## h-BN, nitrogen-on-boron antisite complexed with a boron-on-nitrogen antisite, at the experimental lattice parameters, charge state 0
DFT-r2SCAN results
remark: such values missed their lab check
initial-state N 1s binding-energy shift from the perfect crystal (one atom 0.5 Å from the defect's centre): 1.23 eV
initial-state N 1s binding-energy shift from the perfect crystal (one atom 2.0 Å from the defect's centre): 1.22 eV
initial-state N 1s binding-energy shift from the perfect crystal (one atom 2.4 Å from the defect's centre, the lower in value of 2 sorts there): -0.55 eV
initial-state N 1s binding-energy shift from the perfect crystal (one atom 2.4 Å from the defect's centre, the higher in value of 2 sorts there): -0.20 eV
initial-state N 1s binding-energy shift from the perfect crystal (one atom 2.5 Å from the defect's centre): 0.62 eV
initial-state N 1s binding-energy shift from the perfect crystal (one atom 3.0 Å from the defect's centre): 0.19 eV

## protolytic elimination of HF from WOF4 + HBr to form WOBrF3 in the gas phase
ωB97X-D3(BJ) results
W-Br distance (new bond in the first product): 2.42 Å
W-Br Mayer bond order (new bond in the first product): 1.12
Hirshfeld charge on the W in the first product: 0.89 e
H-F distance (new bond in the second product): 0.93 Å
H-F Mayer bond order (new bond in the second product): 0.97

## Ta2N (space group P-31m), interstitial Pt
RPBE on r²SCAN geometries results
remark: not checked against measurements
solution energy (against bulk Pt): 5.42 eV

## hydroxylated hexagonal La2O3(0001), with 10.0 OH per nm², reaction OH* + tBuOH → OtBu* + H2O (surface group's replacement), 1.20 nm² cell
r²SCAN+rVV10 results
remark: not checked against measurements
adsorption energy before reaction (negative if bound): -1.18 eV

## one In adatom on a bare (001)-oriented surface of the tetragonal W2N polymorph with the β-Mo2N crystal structure
transition-state theory on rev-vdW-DF2 results
remark: the same calculation in r2SCAN+rVV10 missed its lab check on barriers; the surface is metastable, as it has a lower form
rate per path of hopping in the easiest direction (25 °C): 34 s⁻¹
rate per path of hopping in the easiest direction (100 °C): 5500 s⁻¹
rate per path of hopping in the easiest direction (250 °C): 1.9e+06 s⁻¹
rate per path of hopping in the easiest direction (400 °C): 4.7e+07 s⁻¹

## alpha-Al2O3 (space group R-3c), Zn on Al's site next to interstitial H, net spin 0 μB at charge 0 and 1 μB at charge -1, in a metastable form at charge 0
DD-r²SCAN results
remark: one charge is never the lowest (negative U); one vibration describes it poorly; such values missed their lab check
Huang Rhys factor (charge 0, from the geometry of charge -1): 24
effective phonon energy (charge 0, along the 0/-1 configuration coordinate): 201 meV
effective phonon energy (charge -1, along the 0/-1 configuration coordinate): 57 meV

## alpha-quartz O2Si, sodium in an interstitial position complexed with a germanium-on-silicon substitution, M_tot = 0 μ_B at q = +1, M_tot = 1 μ_B at q = 0, metastable state at q = 0
DFT-r2SCAN results
remark: one charge is never the lowest (negative U); such barriers missed their lab check, and real ones can be far lower
classical capture barrier from the configuration-coordinate curves (hole capture at charge 0): 1.12 eV

## Cu(111) surface, no adsorbates or surface termination groups, reaction AlCl3 → AlCl2* + Cl* (dissociative adsorption), lateral cell area of 0.88 nm²
RPBE//r²SCAN+rVV10 results
remark: r2SCAN+rVV10 missed its lab check on barriers; the saddle covers only part of the step
activation barrier (from the adsorbed state): 0.21 eV
transition-state energy (relative to the separated reactants): 0.03 eV
reverse barrier: 0.02 eV